- amorphous InGaZnO4 (cooled at 3 K/ps), Zn atom (bonded to 4 O; 3.60 Å from the defect) at an O vacancy holding one H (charge -1; as H on metal; the missing O was bonded to 3 Ga; nearest metals Ga at 1.7 Å, Ga at 2.0 Å, Ga at 2.2 Å, Ga at 3.0 Å and Zn at 3.3 Å): HSE06 on r2SCAN geometries (remark: such values missed their lab check; a learned potential made the glass; metals trap two of the electrons, and in HSE06 such forms are almost never as stable as charge +1) quadrupole coupling C_Q of ⁶⁷Zn 29.5 MHz
- OH-covered monoclinic HfO2(-111) (2.3 terminal OH nm⁻², 2.3 bridging OH nm⁻²), band of the torsion of OH bonded to Hf (mixed with the Hf-O stretch of OH bonded to Hf; one mode per cell) at the reacting site before the step O-H* + AlEt3 → O-AlEt2* + C2H6, cell area 1.3 nm²: rev-vdW-DF2 (remark: such values missed their lab check in r2SCAN+rVV10) harmonic wavenumber 511 cm-1